Calculated properties

Mo self-diffusion along the Σ13 (431)[-111] symmetric tilt grain boundary in bcc Mo | RPBE (remark: the same calculation in r2SCAN missed its lab check) | Mo vacancy migration energy along [-111]: 0.82 eV | Mo vacancy migration energy along [2-57]: 0.82 eV | Mo self-interstitial migration energy along [-111]: 0.46 eV | Mo self-interstitial migration energy along [2-57]: 0.46 eV